Relaxed structures from a DFT study of the reaction Ni(CH2CHCH2)2* → Ni(CH2CHCH2)(CH2CHCH)* + H* on Si-terminated NiSi2(111) precovered with 7.8 Cl per nm²

They can include metastable forms and reference structures, such as a clean host or a free molecule. Learned potentials proposed many of the starting structures, and made any amorphous part.

A slab (Cl9Ni36Si72), relaxed in rev-vdW-DF2 with the first 54 atoms held:
117
Lattice="11.5344 0 0 -5.7672 9.9891 0 0 0 30" pbc="T T F"
Si 0 2.22 6
Si 3.845 2.22 6
Si 7.69 2.22 6
Si -1.922 5.55 6
Si 1.922 5.55 6
Si 5.767 5.55 6
Si -3.845 8.879 6
Si 0 8.879 6
Si 3.845 8.879 6
Ni 1.922 1.11 6.785
Ni 5.767 1.11 6.785
Ni 9.612 1.11 6.785
Ni 0 4.44 6.785
Ni 3.845 4.44 6.785
Ni 7.69 4.44 6.785
Ni -1.922 7.769 6.785
Ni 1.922 7.769 6.785
Ni 5.767 7.769 6.785
Si 0 0 7.57
Si 3.845 0 7.57
Si 7.69 0 7.57
Si -1.922 3.33 7.57
Si 1.922 3.33 7.57
Si 5.767 3.33 7.57
Si -3.845 6.659 7.57
Si 0 6.659 7.57
Si 3.845 6.659 7.57
Si 1.922 1.11 9.139
Si 5.767 1.11 9.139
Si 9.612 1.11 9.139
Si 0 4.44 9.139
Si 3.845 4.44 9.139
Si 7.69 4.44 9.139
Si -1.922 7.769 9.139
Si 1.922 7.769 9.139
Si 5.767 7.769 9.139
Ni 0 0 9.924
Ni 3.845 0 9.924
Ni 7.69 0 9.924
Ni -1.922 3.33 9.924
Ni 1.922 3.33 9.924
Ni 5.767 3.33 9.924
Ni -3.845 6.659 9.924
Ni 0 6.659 9.924
Ni 3.845 6.659 9.924
Si 0 2.22 10.709
Si 3.845 2.22 10.709
Si 7.69 2.22 10.709
Si -1.922 5.55 10.709
Si 1.922 5.55 10.709
Si 5.767 5.55 10.709
Si -3.845 8.879 10.709
Si 0 8.879 10.709
Si 3.845 8.879 10.709
Si -1.9 3.318 12.281
Si 1.947 3.306 12.287
Si 5.801 3.309 12.295
Si -3.802 6.638 12.297
Si 0.031 6.638 12.275
Si 3.876 6.643 12.294
Si -5.732 9.97 12.312
Si -1.881 9.962 12.299
Si 1.947 9.973 12.291
Ni 0.015 2.218 13.043
Ni 3.885 2.192 13.034
Ni 7.719 2.203 13.034
Ni -1.874 5.531 13.048
Ni 1.954 5.524 12.994
Ni 5.812 5.524 13.037
Ni 0.038 8.843 13.041
Ni 3.861 8.864 13.044
Ni -3.78 8.845 13.065
Si 1.944 1.101 13.79
Si 5.809 1.069 13.831
Si 3.874 4.421 13.821
Si 5.792 7.75 13.785
Si 9.631 1.096 13.852
Si 0.04 4.437 13.905
Si 7.745 4.424 13.851
Si -1.863 7.73 13.927
Si 1.946 7.733 13.888
Si 1.99 5.502 15.367
Si 0.013 2.25 15.487
Si 3.881 2.208 15.492
Si 7.717 2.205 15.478
Si -1.838 5.543 15.48
Si 5.796 5.519 15.489
Si 0.044 8.812 15.494
Si -3.838 8.878 15.532
Si 3.837 8.853 15.518
Ni 1.924 1.12 16.019
Ni 5.768 7.757 16.015
Ni 5.809 1.073 16.069
Ni 9.63 1.104 16.114
Ni 3.881 4.416 16.084
Ni 7.745 4.421 16.102
Ni 0.098 4.466 16.22
Ni 1.951 7.67 16.174
Ni -1.957 7.79 16.204
Si 3.839 0.089 16.93
Si 7.612 6.623 16.93
Si -5.75 9.982 16.92
Si -1.88 3.326 16.965
Si 1.988 3.289 16.999
Si 5.803 3.304 16.971
Si 3.906 6.621 16.988
Si 1.941 9.935 16.995
Si 0.673 6.295 17.59
Cl -1.097 7.304 18.267
Cl 3.809 0.207 19
Cl 2.013 2.93 19.036
Cl 5.844 3.286 19.043
Cl 7.504 6.579 19.003
Cl 4.251 6.778 19.019
Cl -5.704 9.934 18.988
Cl 1.915 9.93 19.072
Cl 1.255 5.955 19.558
